Computed values

formula; symmetry; case; theory; remark; result; experiment
Ti2S (titanium sulfide); P63/mmc, hexagonal; on the lattice of Zr2S; DFT-PBEsol; -; "resistivity from phonons at 300 K (in the basal plane) 113.5 μΩ cm; resistivity from phonons at 300 K (along c) 75.55 μΩ cm; electron-phonon coupling constant λ 0.362; electrons' mean free path at 300 K 2.543 nm"; unstrained Ti2S (Pnnm): resistivity 300 μΩ cm (293 K)
lithium oxide; P42/mnm, tetragonal; +1.5% uniaxial strain along [100]; DFT-r2SCAN; doubtful: the cell isn't fully relaxed; "energy relative to the unstrained cell 0.660 meV/atom; uniaxial stress, positive in tension -0.474 GPa"; -
Mg2HgZn3Se6; P3m1; -; SevenNet-l3i5 (machine-learned potential); -; volume 25.9 Å³/atom; -
intermetallic TiNbZr4Zn6; I4/mmm, tetragonal; -; r2SCAN+rVV10; -; volume 17.3 Å³/atom; -
intermetallic PdGaIn4; P4/mmm, tetragonal; -; DFT-HSE06; doubtful; density of states within about 0.2 eV of the Fermi level 0.312 states/eV per atom; -
InAlWO6 (indium aluminum tungsten oxide); P-31c, trigonal; -; DFT (LDA); -; hole mass (harmonic mean over directions) 1.730 m_e; -
dizirconium carbide; P-31m, trigonal; -; DFT-HSE06; -; density of states within about 0.2 eV of the Fermi level 0.747 states/eV per atom; -
La2ZrTiGe2 (lanthanum zirconium titanium germanide); Immm, orthorhombic; -; DFT-PBEsol; without LO-TO splitting; highest zone-center phonon frequency 243 cm-1; -
MgBeSe2 (magnesium beryllium selenide); I-42d, tetragonal; -; DFT-PBEsol; -; bulk modulus 61 GPa; -
SrPbHf2S5O; Imm2, orthorhombic; -; DFT-PBEsol; -; "density 6.420 g/cm³; mean distance to the nearest neighbour 2.431 Å; lattice constant a 6.962 Å; lattice constant b 8.809 Å; lattice constant c 6.985 Å; mean distance from O to its 2 nearest neighbours 2.016 Å"; -
Hf4Cr; I4/m; -; MACE-MPA-0 (machine-learned potential); -; bulk modulus 103 GPa; -
CaLaAsSe; R3m, rhombohedral; -; DFT-PBEsol; -; elastic Debye temperature 288.7 K; -
intermetallic ZrNbMn2; P4/mmm, tetragonal; -; PET-OMat-S (machine-learned potential); -; formation energy -0.12 eV/atom; -
intermetallic Ti3Nb2AlRu6; C2/m, monoclinic; -; PET-OMat-S (machine-learned potential); -; bulk modulus 212 GPa; -
Ga3BN4; P-43m, cubic; -; DFT-r2SCAN; -; "mean lattice thermal conductivity at 300 K 78.13 W/(m K); mean lattice thermal conductivity at 300 K with a single isotope of each element 87.32 W/(m K)"; -
intermetallic Ta2WTi; Fm-3m, cubic; -; DFT-r2SCAN; -; volume 17.1 Å³/atom; -
W3VN4; Pm; -; DFT-PBEsol; -; formation energy -0.45 eV/atom; -
Sc2N; P63mc; +2.4% biaxial strain in the (11-20) plane; PET-MAD-S 1.6 (machine-learned potential); -; "energy relative to the unstrained cell 12.11 meV/atom; mean in-plane stress, positive in tension 4.961 GPa"; -
intermetallic Mg3Ir2PtIn3; P-62m, hexagonal; -; SevenNet-l3i5 (machine-learned potential); -; lowest optical phonon at the zone centre (negative if imaginary) 58.22 cm⁻¹; -
Ca2Co2BSi; C2/m, monoclinic; -; DFT-r2SCAN; -; volume 17.7 Å³/atom; -
B2 WMo; -; -; RPA@r2SCAN; -; energy relative to the Cmmm structure 1.08 meV/atom; -
Ga5C3N; P63mc, hexagonal; on the lattice of Al5C3N; DFT-r2SCAN; -; "mean distance to the nearest neighbour 1.922 Å; mean distance from the Ga site to its first shell of neighbours 1.959 Å"; -
In3PS3; Cm; -; DFT-r2SCAN; without LO-TO splitting; highest zone-center phonon frequency 354 cm-1; -
ZrTeHBr; R3m, rhombohedral; -; r2SCAN+D3(BJ)-ATM+SOC; -; formation energy -1.21 eV/atom; -